First-principles data

| Compound | Space group | Case | measured | Functional | Remark | Result |
|---|---|---|---|---|---|---|
| VNb3Se6 | #182 | +1.5% uniaxial strain parallel to [1-100] | - | GGA-PBEsol | - | mean atomic volume 20 Å3/atom |
| SnZrS4 | #10 | external pressure of 2 GPa | - | HSE06 hybrid DFT | - | theoretical VBM–CBM gap 0.3 eV |
| Hg2Sb2O5 | #164 | - | - | rev-vdW-DF2 | - | formation enthalpy -0.7 eV/atom |
| Ag2AlGaSe4 | I-4 | - | - | GGA-PBEsol | - | hole eff. mass (directional harmonic avg.) 0.203 m_0 |
| moly disulfide | - | 2D form, uniaxial strain εyy = +1%, y in-plane and ⊥ shortest lattice vector | - | SCAN | - | conduction band minimum below the vacuum level 4.5 eV |
| Ti2IrRuSi4 | Pm | - | - | r2SCAN+rVV10 | doubtful: it includes the strain energy of another functional's geometry | formation enthalpy -0.6 eV/atom |
| Mo2InCsO8 | #164 | - | - | GGA-PBEsol | without LO-TO splitting | top zone-centre optical mode 964 cm^-1 |
| WHfTe4 | - | sheet, on the lattice of WMoTe4 | - | r2SCAN meta-GGA | - | density of states within about 0.2 eV of the Fermi energy 0.464 states/eV per atom |
| Nb3Sr2BaO9 | #123 | +0.8% (110) biaxial strain | - | GGA-PBEsol | - | mean atomic volume 13 Å3/atom |
| Au7Cr | #225 | - | - | GGA-PBEsol | - | unit-cell edge length a 8.128 Å; D_calc 17.70 g/cm³; avg. NN distance rNN 2.874 Å |
| Ti2AlCuO6 | #123 | - | - | GGA-PBE | - | D_calc 4.218 g/cm³; avg. NN distance rNN 2.037 Å; unit-cell edge length a 3.833 Å; lattice parameter c 7.564 Å; average distance from the Cu site to its 20 nearest neighbors 3.065 Å |
| ordered Ge0.75Sn0.25 | #12 | - | - | GFN1-xTB (tight binding) | without LO-TO splitting | top zone-centre optical mode 244 cm^-1 |
| Zn2GaIn3O8 | R-3m | +1.2% biaxial strain in the (0001) plane | - | PET-OMat-S (machine-learned potential) | - | E_strain 2.871 meV per atom; average in-plane stress (σxx + σyy)/2 (tensile > 0) 2.927 GPa |
| open-framework elemental silicon (Si24) | #63 | -2.4% uniaxial strain parallel to [010] | unstrained Si (open-framework Si24, Cmcm): band gap 1.3 eV (quasidirect) | HSE06@PBE | - | theoretical VBM–CBM gap 0.9 eV |
| PbGe2SnTe5 | #156 | +1% (0001) biaxial strain | - | rev-vdW-DF2 | - | density of states within about 0.2 eV of the Fermi energy 0.516 states/eV per atom; E_strain 0.969 meV per atom; average in-plane stress (σxx + σyy)/2 (tensile > 0) 0.530 GPa |
| Al2AsSb | P3m1 | +2% biaxial strain in the (0001) plane, other dimensions held | - | GGA-PBEsol | - | avg. NN distance rNN 2.549 Å; distance from antimony to the closest atom in its first coordination shell 2.646 Å; maximum distance from Sb to its first-shell neighbors 2.690 Å |